| Crystal | Space group | Method | Result |
|---|---|---|---|
| C12H17NO4 | P-1, triclinic | r2SCAN+rVV10 | mean Bader effective charge Q_B of C 0.16 e; mean Bader effective charge Q_B of H 0.07 e; mean Bader effective charge Q_B of O -0.84 e; mean Bader effective charge Q_B of N 0.30 e |
| defect chalcopyrite Al2CdTe4 | I-4, tetragonal | r2SCAN+rVV10 | mean Bader effective charge Q_B of Cd 0.59 e; mean Bader effective charge Q_B of Al 1.99 e; mean Bader effective charge Q_B of Te -1.14 e |
| Er7C2NI12 | P-1, triclinic | r2SCAN+rVV10 | mean Bader effective charge Q_B of Er 1.83 e; mean Bader effective charge Q_B of C -1.50 e; mean Bader effective charge Q_B of N -1.77 e; mean Bader effective charge Q_B of I -0.67 e |
| ordered ScRh2In0.5Ga0.5 | P4/mmm, tetragonal | r²SCAN | mean Bader effective charge Q_B of Sc 1.58 e; mean Bader effective charge Q_B of Rh -0.98 e; mean Bader effective charge Q_B of In 0.40 e; mean Bader effective charge Q_B of Ga 0.34 e |
| TiHf2C3 | Pnma, orthorhombic | r²SCAN | mean Bader effective charge Q_B of Hf 2.05 e; mean Bader effective charge Q_B of Ti 1.80 e; mean Bader effective charge Q_B of C -1.97 e |
| InYbEuS4 | Pnma, orthorhombic | r2SCAN+rVV10 | mean Bader effective charge Q_B of Eu 1.73 e; mean Bader effective charge Q_B of Yb 1.80 e; mean Bader effective charge Q_B of In 1.33 e; mean Bader effective charge Q_B of S -1.21 e |
| ordered Ba0.2Sr0.8MoO3 | P4/mmm, tetragonal | r2SCAN+U | mean Bader effective charge Q_B of Ba 1.57 e; mean Bader effective charge Q_B of Sr 1.64 e; mean Bader effective charge Q_B of Mo 2.31 e; mean Bader effective charge Q_B of O -1.31 e |
| AlNiFeMn | F-43m, cubic | r²SCAN | mean Bader effective charge Q_B of Mn 0.42 e; mean Bader effective charge Q_B of Fe -0.93 e; mean Bader effective charge Q_B of Ni -1.24 e; mean Bader effective charge Q_B of Al 1.75 e |
| Au3Y2Ca2 | R-3m, rhombohedral | r²SCAN | mean Bader effective charge Q_B of Ca 1.36 e; mean Bader effective charge Q_B of Y 1.61 e; mean Bader effective charge Q_B of Au -1.98 e |
| Al9NiSr | P6_3/mmc, hexagonal | r²SCAN | mean Bader effective charge Q_B of Sr 1.31 e; mean Bader effective charge Q_B of Ni -4.26 e; mean Bader effective charge Q_B of Al 0.33 e |
| In4CuCa5 | P4/mmm, tetragonal | r²SCAN | mean Bader effective charge Q_B of Ca 1.30 e; mean Bader effective charge Q_B of Cu -1.37 e; mean Bader effective charge Q_B of In -1.29 e |
| ZnRhNiBa | R3m, rhombohedral | r²SCAN | mean Bader effective charge Q_B of Ba 1.20 e; mean Bader effective charge Q_B of Ni -0.32 e; mean Bader effective charge Q_B of Rh -0.90 e; mean Bader effective charge Q_B of Zn 0.03 e |
| PuNa2RbI6 | R3, rhombohedral | r2SCAN+U | mean Bader effective charge Q_B of Rb 0.84 e; mean Bader effective charge Q_B of Na 0.88 e; mean Bader effective charge Q_B of Pu 1.82 e; mean Bader effective charge Q_B of I -0.74 e |
| SnIn2Pt2RuY3 | Amm2, orthorhombic | r²SCAN | mean Bader effective charge Q_B of Y 1.72 e; mean Bader effective charge Q_B of Ru -1.16 e; mean Bader effective charge Q_B of Pt -1.85 e; mean Bader effective charge Q_B of In -0.07 e; mean Bader effective charge Q_B of Sn -0.17 e |
| Au3In2Si | Cmcm | r²SCAN | mean Bader effective charge Q_B of Au -0.71 e; mean Bader effective charge Q_B of In 0.71 e; mean Bader effective charge Q_B of Si 0.72 e |
| GaTeSe2 | P1, triclinic | r2SCAN+rVV10 | mean Bader effective charge Q_B of Ga 0.95 e; mean Bader effective charge Q_B of Te 0.22 e; mean Bader effective charge Q_B of Se -0.59 e |